r2SCAN+rVV10 gives an unsupported (001) nanosheet comprising 6 cationic layers of antipolar Pbca-ZrO2 (hkl for a 10.1 × 5.3 × 5.1 Å cell, ε_biax = +3%, bare) (remark: not checked against measurements) a surface formation energy (mean of both faces, relative to the equally strained crystal) of 1.89 J/m2, an E − E_bulk(monoclinic P21/c, unstrained) of 659.3 meV per cation, an energy of the equally strained parent crystal relative to the unstrained bulk monoclinic (P21/c) phase of 107.5 meV per cation and a vacuum-level difference ΔE_vac between the two sides (absolute value) of 0.00 eV.
DFT-HSE06 gives Cu_Ga in alpha-gallium(III) nitride (spin state with total moment 1 μB for defect charge -1 and 0 μB for defect charge -2) (remark: such energies were too low in their lab check) a vertical optical ionization energy, electron to the conduction band, initial charge state -2 of 0.82 eV and a vertical emission energy for radiative capture of a hole by the defect in charge state -2 of 2.39 eV.
rev-vdW-DF2//r2SCAN+rVV10 gives the reaction HfCl4 → HfCl3* + Cl* at a full inhibitor layer of diethyl sulfide (bound by Et2S → C4H9S* + ½ H2; 2.7 per nm²) on bare copper(111) (1.48 nm² surface unit cell) (remark: not checked against measurements; the inhibitors move aside, over an unknown barrier) a ΔE, separated reactants → adsorbed products of -0.46 eV.
ωB97M-V//ωB97X-D3(BJ) predicts that the gas-phase dissociative electron attachment e⁻ + MoOCl(OH) → MoCl(OH) + O⁻ (remark: not checked against measurements) has a reaction threshold energy from thermochemistry at 0 K of 5.12 eV.
PBEsol on rescaled r2SCAN geometries gives H_i in hafnium (P63/mmc, no. 194) (lowest-energy site, H referenced to gas-phase H2) a solution energy without ZPE correction of -0.44 eV and a solution energy including r2SCAN zero-point energy of -0.37 eV.
DFT-r2SCAN gives a Zn atom (bonded to 4 O; 3.75 Å from the defect) at interstitial H (charge +1; as a hydroxyl; nearest metals In at 2.6 Å, In at 2.8 Å, Ga at 2.8 Å, In at 2.9 Å and Ga at 3.1 Å) in In-Ga-Zn oxide (amorphous, 2:1:1 metal atomic ratio) (remark: such values missed their lab check; a learned potential made the glass) an electric quadrupole interaction constant C_Q(⁶⁷Zn) of 9.3 MHz and an EFG tensor asymmetry of 0.68.
r2SCAN+rVV10 gives layered hexagonal (held flat) Al0.75Sc0.25N with Y on 8.33% of the cation sites (clamped to the wurtzite phase's (0001) plane at -2% biaxial strain, one quasi-random Al32Sc12Y4N48 cell) a N effective coordination number of 3.1 and a mean bond length of nitrogen atoms of 1.854 Å.
B3LYP-D4/C-PCM with no outer waters gives the neutral complex [In(C2O4)(OH)(H2O)3] in water (octahedral, singlet, ligand bound by 2 carboxyl O; ligand, in any protonation state: oxalate) a highest normal-mode frequency (harmonic) of 3811 cm-1.
DFT-PBEsol gives a single Rh adatom on a (1×1) Cu bilayer on Rh(111) (remark: not checked against measurements; the added element's arrangement is assumed) an Ea for hopping along the fast-diffusion direction of 0.111 eV and an exchange diffusion barrier with a surface atom of 0.258 eV.
DFT-r2SCAN gives an O atom (bonded to 2 Ga and 1 Zn; 3.59 Å from the defect) at an O vacancy (charge +2; the missing O was bonded to 1 In, 1 Ga and 1 Zn; nearest metals In at 2.2 Å, Ga at 2.5 Å, Zn at 2.7 Å, Zn at 3.0 Å and Ga at 3.8 Å) in In-Ga-Zn oxide (amorphous, 1:3:2 metal atomic ratio) (remark: not checked against measurements; a learned potential made the glass; includes a lasting rearrangement of the glass; without the cell's charged background, about 0.2 eV higher per unit of positive charge; with the core hole its sign may differ) an O 1s BE shift (initial state only) vs. mean O BE of the defect-free film of -0.07 eV and a defect-induced initial-state shift in the O 1s binding energy of the same atom of -0.27 eV.
transition-state theory on optB88-vdW//r2SCAN+rVV10 predicts that the reaction [C2H3O2]* + HfCp2Me2 → Me* + [C2H3O2]Hf(C5H5)2Me* (HfCp2Me2 = bis(cyclopentadienyl)dimethylhafnium) at a full inhibitor layer of acetic acid (bound by AcOH + OH* → C2H3O2* + H2O; 6.7 per nm²), less one molecule per cell, on amorphous HfO2 with 6.7 OH per nm² (1.19 nm² cell, gas at 10 Pa) (remark: not checked against measurements; an unconfirmed saddle; one patch of a glass that a learned potential made; with estimated vibrations) has a log10 of the rate constant from the adsorbed state in s⁻¹ at 250 °C of -3.1.
ωB97X-D3(BJ) gives the reactant complex of the gas-phase protolysis ZnCl2 + CH3OH → Zn(CH3O)Cl + HCl (singlet) a ΔS with respect to the free reactants at 298 K and 1 bar of -116.9 J/(mol K) and a q_Hirshfeld (first reactant fragment) of -0.19 e.
LAK on r2SCAN geometries gives ZnO (P63mc) with In on 2.78% of the Zn sites (1.2×10²¹ cm⁻³) (periodic array of neutral dopants, at the undoped r2SCAN lattice, no spin-orbit coupling) (remark: the same calculation in HSE06 missed its lab check) a calculated Eg(doped) − Eg(undoped), taken between host-like band edges of -0.123 eV.
DFT-r2SCAN predicts that wurtzite GaN alloyed with Mg and Mo at 6.25% and 2.08% of the cation sites, respectively (zero pressure, one Ga44Mg3MoN48 SQS) (remark: the same calculation in r2SCAN+rVV10 missed its lab check) has an in-plane optical dielectric constant (perpendicular to c) of 5.56 and a high-frequency relative permittivity ε∞ along c of 5.78.
DFT-HSE06 predicts that V_C-H_i in beta-silicon carbide (3C polytype, charge 0, spin 1/2, about C2v symmetry, nucleus: Si with 1 H at 1.63 Å and 3 C at 1.87 to 1.89 Å, with the most spin, mean of 2 alike) (remark: the isotropic part lacks core polarization) has a ²⁹Si isotropic hf coupling (Axx + Ayy + Azz)/3 of -277 MHz and a ²⁹Si dipolar hyperfine coupling T (A∥ = a_iso + 2T) of -35.9 MHz.
transition-state theory on rev-vdW-DF2//r2SCAN+rVV10 gives the reaction Mo(CO)6 → Mo(CO)5* + CO at a full inhibitor layer of bis(dimethylamino)dimethylsilane (bound by SiMe2(NMe2)2 + H* → SiC4H12N* + C2H7N; 2.1 per nm²) on amorphous SiO2 with 4.1 OH per nm² (1.45 nm² cell, gas at 10 Pa) (remark: not checked against measurements; one patch of a glass that a learned potential made; the slab has a lower form; with estimated vibrations) an Arrhenius activation energy for reaction from the adsorbed state (250 °C) of 1.63 eV, a log10 of the rate constant from the adsorbed state in s⁻¹ at 250 °C of -3.1, a log10 kr (reverse reaction, kr in s⁻¹) at 250 °C of 10.0 and a log10 of the reaction probability per impingement at T = 250 °C of -16.3.